DFT results

formula & case & functional & remark & molecular ΔE$_{ads}$ (negative for binding) [eV] \\
\hline
bare TiN(100) & RuO4 adsorbed on a full inhibitor layer of 3-hexyne (bound by hexyne → C6H9* + ½ H2; 2.8 per nm²), 1.78 nm² cell & rev-vdW-DF2//r²SCAN+rVV10 & not checked against measurements; its electronic state is in doubt & -3.70 \\
clean NiSi(010) (Pnma setting, b the shortest axis) & HfCl4 adsorbed on a full inhibitor layer of aniline (bound by aniline → C6H6N* + H*; 2.7 per nm²), cell footprint 1.13 nm² & rev-vdW-DF2//r²SCAN+rVV10 & not checked against measurements; the slab has a lower form & -0.98 \\
bare W(110) & hexafluoroacetylacetone (enol) adsorbed, 1.13 nm² cell & optB88-vdW//r²SCAN+rVV10 & not checked against measurements & -3.19 \\
pristine Mo(110) & pyridine adsorbed, cell footprint 1.12 nm² & optB88-vdW//r²SCAN+rVV10 & not checked against measurements & -2.65 \\
amorphous SiO$_2$ with a methylated surface, used as a model of SiOCH, having 2.8 Si-CH$_3$ and 1.4 OH per square nanometer & MoF6 adsorbed, cell footprint 1.45 nm² & optB88-vdW//r²SCAN+rVV10 & not checked against measurements; one patch of a glass that a learned potential made; the slab may have a lower form & -0.63 \\
amorphous Al$_2$O$_3$ surface with an OH density of 7.2 nm⁻² & MoCl5 adsorbed on a full inhibitor layer of ethanethiol (bound by EtSH + OH* → C2H5S* + H2O; 4.5 per nm²), less one molecule per cell,, cell footprint 1.11 nm² & optB88-vdW//r²SCAN+rVV10 & not checked against measurements; one patch of a glass that a learned potential made; the slab has a lower form & -1.55 \\
pristine Ru(0001) & trimethylaluminium adsorbed, cell footprint 1.01 nm² & r²SCAN+rVV10 & - & -2.29 \\
amorphous TiO2 with 4.1 OH per nm², carrying the product of O-H* + MoF6 → O-MoF5* + HF (with that O pulled off the surface in the product's settled form) & H2 adsorbed, cell footprint 1.46 nm² & HSE06-D3(BJ)//r²SCAN+rVV10 & not checked against measurements; one patch of a glass that a learned potential made; the precursor's own reaction is doubtful; the reference surface relaxed to a lower form & -0.04 \\